formula & case & theory & remark & result \\
\hline
slab model of the orthorhombic Pca21 HfO$_2$ (001) surface (free-standing, 6 cation layers) & polar axis c, with 2 × (O added as a peroxide) on each face per 26 Å² cell, faces named by its polarization as cut & LDA on r2SCAN+rVV10 geometries & not checked against measurements & energy of the crystal that it was cut from relative to the bulk monoclinic (P21/c) phase 48.6 meV per cation \\
interstitial F in amorphous In-Zn oxide (In:Zn = 1:2) & at a site where it rests at charge -1 as a fluoride ion, with F bonded to Zn at 1.98 Å, Zn at 2.03 Å, In at 2.22 Å, Fermi level at the conduction band minimum, against ½F2 & HSE06 (relaxed in HSE06) & a learned potential made the glass; not checked against measurements; one site in one model & formation energy (charge -1) -2.89 eV \\